* Ag2SnTe3 (Imm2, No. 44), (100) face, film thickness 6.8 Å: DFT (PBEsol) mean nearest-neighbour distance 2.709 angstrom, z_max − z_min of the slab's atomic positions 5.129 angstrom, minimum nearest-neighbour distance 2.685 angstrom
* LaCoSi (P4/nmm), (100) surface, 6.0 Å film: DFT (PBEsol) mean nearest-neighbour distance 2.454 angstrom, z_max − z_min of the slab's atomic positions 4.526 angstrom, minimum nearest-neighbour distance 2.247 angstrom
* RbAuS, (100)-oriented film, t ≈ 10 Å, outermost Au atoms replaced with Hg: DFT (PBEsol) mean nearest-neighbour distance 2.793 angstrom, nearest-neighbour distance from a substitution site to the rest of the slab 2.666 angstrom
* RuRhAl2 (P4/mmm, No. 123), (110) face, film thickness 10.5 Å: DFT (PBEsol) mean nearest-neighbour distance 2.548 angstrom, z_max − z_min of the slab's atomic positions 8.408 angstrom, minimum nearest-neighbour distance 2.518 angstrom
* Ga3P2As (Cm), (010) surface, 5.8 Å film: DFT (PBEsol) mean nearest-neighbour distance 2.357 angstrom, z_max − z_min of the slab's atomic positions 4.486 angstrom, minimum nearest-neighbour distance 2.321 angstrom
* anatase TiO2 (I41/amd, No. 141), (110) face, film thickness 12.0 Å: DFT (PBEsol) mean nearest-neighbour distance 1.864 angstrom, z_max − z_min of the slab's atomic positions 10.96 angstrom, minimum nearest-neighbour distance 1.780 angstrom
* CdZnTe2 (R3m), (11-20) surface, 4.5 Å film: DFT (PBE) mean nearest-neighbour distance 2.653 angstrom, z_max − z_min of the slab's atomic positions 2.945 angstrom, minimum nearest-neighbour distance 2.597 angstrom
* CdNiSe2 (R3m), (11-20) surface, 4.1 Å film: DFT (PBE) mean nearest-neighbour distance 2.351 angstrom, z_max − z_min of the slab's atomic positions 3.204 angstrom, minimum nearest-neighbour distance 2.249 angstrom
* CuTe2Cl (P21/c, No. 14), nanosheet, 2-layer: PBE+D3(BJ) mean nearest-neighbour distance 2.433 angstrom, thickness excluding van der Waals radii 8.188 angstrom, mean layer spacing 5.299 angstrom
* alpha-rhombohedral B, (0001) face, film thickness 8.3 Å: r2SCAN meta-GGA mean nearest-neighbour distance 1.714 angstrom, z_max − z_min of the slab's atomic positions 6.774 angstrom, minimum nearest-neighbour distance 1.670 angstrom
* HfZrN2 (P-6m2), (11-20) surface, 6.3 Å film: DFT (PBE) mean nearest-neighbour distance 2.138 angstrom, z_max − z_min of the slab's atomic positions 4.741 angstrom, minimum nearest-neighbour distance 2.065 angstrom
* zinc-blende AlN, (110) face, film thickness 15.5 Å: r2SCAN meta-GGA mean nearest-neighbour distance 1.861 angstrom, z_max − z_min of the slab's atomic positions 13.86 angstrom, minimum nearest-neighbour distance 1.779 angstrom
* Ag2CuSn (P21/m, No. 11), (010) face, film thickness 6.8 Å: r2SCAN meta-GGA mean nearest-neighbour distance 2.737 angstrom, z_max − z_min of the slab's atomic positions 5.009 angstrom, minimum nearest-neighbour distance 2.641 angstrom
* 1T-RhTe2 (P-3m1), (10-10) surface, 16.9 Å film: DFT (PBEsol) mean nearest-neighbour distance 2.595 angstrom, z_max − z_min of the slab's atomic positions 15.23 angstrom, minimum nearest-neighbour distance 2.555 angstrom
* In6Se5S (Cm, No. 8), nanosheet, 2-layer: PBE+D3(BJ) mean nearest-neighbour distance 2.630 angstrom, thickness excluding van der Waals radii 13.71 angstrom, mean layer spacing 8.292 angstrom
* Ag2CoSn (P4/nmm, No. 129), (100) face, film thickness 4.1 Å: DFT (PBEsol) mean nearest-neighbour distance 2.571 angstrom, z_max − z_min of the slab's atomic positions 2.318 angstrom, minimum nearest-neighbour distance 2.403 angstrom
* W3Mo2, (100)-oriented film, parent-cubic {211} orientation, thickness of about 13 Å, with replacement of the outermost tungsten by ruthenium: DFT (PBE) mean nearest-neighbour distance 2.614 angstrom, thickness excluding van der Waals radii 10.97 angstrom, nearest-neighbour distance from a substitution site to the rest of the slab 2.524 angstrom
* TiSnO4 (Cmmm, No. 65), (010) face, film thickness 6.7 Å: DFT (PBEsol) mean nearest-neighbour distance 1.945 angstrom, z_max − z_min of the slab's atomic positions 6.002 angstrom, minimum nearest-neighbour distance 1.841 angstrom
* L10 NiFe (P4/mmm), (110) surface, 5.2 Å film: DFT (PBEsol) mean nearest-neighbour distance 2.442 angstrom, z_max − z_min of the slab's atomic positions 3.457 angstrom, minimum nearest-neighbour distance 2.431 angstrom
* wurtzite MgO, (11-20) face, film thickness 8.3 Å: r2SCAN meta-GGA mean nearest-neighbour distance 1.929 angstrom, z_max − z_min of the slab's atomic positions 6.516 angstrom, minimum nearest-neighbour distance 1.896 angstrom
* WC-type NbN, (11-20) face, film thickness 8.8 Å: r2SCAN meta-GGA mean nearest-neighbour distance 2.155 angstrom, z_max − z_min of the slab's atomic positions 7.203 angstrom, minimum nearest-neighbour distance 2.054 angstrom
* Mg2AsI (P3m1, No. 156), (11-20) face, film thickness 4.1 Å: DFT (PBEsol) mean nearest-neighbour distance 2.721 angstrom, z_max − z_min of the slab's atomic positions 2.557 angstrom, minimum nearest-neighbour distance 2.603 angstrom
* BN (P-6m2), sheet, 1 layer: rev-vdW-DF2 mean nearest-neighbour distance 1.450 angstrom, thickness excluding van der Waals radii 0.000 angstrom, cell parameter a 2.512 angstrom
* FeNiB, (010)-oriented film, ~8 Å slab cut parallel to {100} of the tetragonal parent structure, with Mn occupying the outermost Fe sites: DFT (PBEsol) mean nearest-neighbour distance 2.027 angstrom, thickness excluding van der Waals radii 6.762 angstrom, nearest-neighbour distance from a substitution site to the rest of the slab 2.126 angstrom